When Ir2InGa in P4/mmm is calculated with r2SCAN meta-GGA, the density is 15.44 g/cm³, the cohesive energy is 5.18 eV/atom and the states at Fermi level is 0.28 per eV per atom. We ran r2SCAN+rVV10 on Ca2MgSnTe4 in R-3m and found that its density is 4.98 g/cm³, its energy above competing phases is 47 meV/atom and its cohesive energy is 3.71 eV/atom. When CsBa6HfRu4O18 in R3m is calculated with r2SCAN+rVV10, the density is 6.38 g/cm³, the energy above competing phases is 24 meV/atom and the cohesive energy is 5.66 eV/atom. We ran r2SCAN meta-GGA on Pd4Al in I4/m and found that its density is 10.29 g/cm³, its energy above competing phases is 27 meV/atom, its cohesive energy is 4.51 eV/atom and its states at Fermi level is 0.41 per eV per atom. We ran r2SCAN meta-GGA on AgMn4Se8 in F-43m and found that its density is 5.47 g/cm³, its energy above competing phases is 15 meV/atom, its cohesive energy is 3.39 eV/atom and its states at Fermi level is 0.40 per eV per atom. When CsInS2 in I4/mcm is calculated with r2SCAN+rVV10, the density is 4.37 g/cm³, the energy above competing phases is 59 meV/atom and the cohesive energy is 3.55 eV/atom. Experiment gives PrCoO3 (perovskite, Pnma) a density of 7.575 g/cm³ (from unit-cell volume). We ran r2SCAN meta-GGA on PrCoO3 in R-3c and found that its density is 7.59 g/cm³. We ran r2SCAN meta-GGA on KVO2 in R-3m and found that its density is 4.13 g/cm³, its energy above competing phases is 65 meV/atom and its cohesive energy is 5.07 eV/atom. We ran r2SCAN meta-GGA on CsNa2Ba2H4I2Cl in I4/mmm and found that its density is 3.86 g/cm³ and its cohesive energy is 2.84 eV/atom. We ran r2SCAN+rVV10 on Hg3(HF)2(OH)3F3 in P21 and found that its density is 6.85 g/cm³, its energy above competing phases is 35 meV/atom and its cohesive energy is 2.97 eV/atom. We ran r2SCAN+U on Ba5Co5O13F in Cc and found that its density is 5.85 g/cm³ and its energy above competing phases is 13 meV/atom. When NiGa16Sn7O40 in Pmm2 is calculated with r2SCANh, the density is 5.95 g/cm³ and the energy above competing phases is 111 meV/atom. When La7Cu6RhO21 in P-1 is calculated with r2SCAN meta-GGA, the density is 7.28 g/cm³, the energy above competing phases is 5 meV/atom and the cohesive energy is 5.59 eV/atom. We ran r2SCAN meta-GGA on Ti6N7 in R-3m (spin-restricted) and found that its density is 5.18 g/cm³, its cohesive energy is 6.42 eV/atom and its states at Fermi level is 0.402 per eV per atom. As measured, TiBr2 (CdI2 type, P-3m1) has a density of 4.66 g/cm³ (X-ray diffraction). When TiBr2 in R3m is calculated with rev-vdW-DF2, the density is 5.08 g/cm³. We ran r2SCAN meta-GGA on SnV(BO3)2 in R-3 and found that its density is 4.84 g/cm³, its energy above competing phases is 49 meV/atom and its cohesive energy is 6.07 eV/atom. We ran r2SCAN+rVV10 on Cs6AgI5 in P-3m1 and found that its density is 4.63 g/cm³, its energy above competing phases is 32 meV/atom and its cohesive energy is 2.73 eV/atom. We ran r2SCAN meta-GGA on Y12PdBi6Se5 in C2/m and found that its density is 7.04 g/cm³, its energy above competing phases is 50 meV/atom, its cohesive energy is 4.77 eV/atom and its states at Fermi level is 0.39 per eV per atom. When K5Ba3Bi4Zr4O24 in P-43m is calculated with r2SCAN meta-GGA, the density is 6.23 g/cm³, the energy above competing phases is 7 meV/atom, the cohesive energy is 5.10 eV/atom and the states at Fermi level is 0.37 per eV per atom. When Pd4Pt4Sn in I4/mmm is calculated with r2SCAN meta-GGA, the density is 15.73 g/cm³, the cohesive energy is 4.91 eV/atom and the states at Fermi level is 1.159 per eV per atom. When In2GeTe6 in C2/c is calculated with r2SCAN+rVV10, the density is 5.23 g/cm³, the energy above competing phases is 119 meV/atom and the cohesive energy is 2.86 eV/atom. When RuC2O2I2 in P-1 is calculated with r2SCAN+rVV10, the density is 4.25 g/cm³ and the cohesive energy is 5.02 eV/atom. When Zn3Be6SeS8 in Imm2 is calculated with r2SCAN+rVV10, the density is 3.34 g/cm³ and the cohesive energy is 4.19 eV/atom. We ran r2SCAN meta-GGA on W2Si in I4/mcm and found that its density is 15.20 g/cm³, its energy above competing phases is 21 meV/atom, its cohesive energy is 7.00 eV/atom and its states at Fermi level is 0.54 per eV per atom. When InZr4N3 in P63/mmc is calculated with r2SCAN meta-GGA, the density is 7.36 g/cm³, the energy above competing phases is -3 meV/atom, the cohesive energy is 6.53 eV/atom and the states at Fermi level is 0.25 per eV per atom. When ScHf3N4 in P-3m1 is calculated with r2SCAN meta-GGA, the density is 11.45 g/cm³, the energy above competing phases is 28 meV/atom, the cohesive energy is 7.27 eV/atom and the states at Fermi level is 0.30 per eV per atom. We ran r2SCAN+U on CuCo2O3(OH) in P21/m (spin-restricted) and found that its density is 5.81 g/cm³. We ran r2SCAN+rVV10 on HfInB in C2/m and found that its density is 10.50 g/cm³, its cohesive energy is 5.82 eV/atom and its states at Fermi level is 0.428 per eV per atom. We ran r2SCAN meta-GGA on BaSrTi2O6 in I4mm and found that its density is 5.55 g/cm³, its energy above competing phases is 10 meV/atom and its cohesive energy is 6.45 eV/atom. When Rb5Sc4O8 in Cmmm is calculated with r2SCAN+rVV10, the density is 3.21 g/cm³, the energy above competing phases is 111 meV/atom, the cohesive energy is 5.30 eV/atom and the states at Fermi level is 0.07 per eV per atom. We ran r2SCAN+rVV10 on chalcopyrite MgSiAs2 in I-42d and found that its density is 3.62 g/cm³, its energy above competing phases is -21 meV/atom and its cohesive energy is 3.60 eV/atom. We ran r2SCAN meta-GGA on CdIn15O24 in P2/c and found that its density is 7.00 g/cm³, its energy above competing phases is 28 meV/atom and its cohesive energy is 4.40 eV/atom.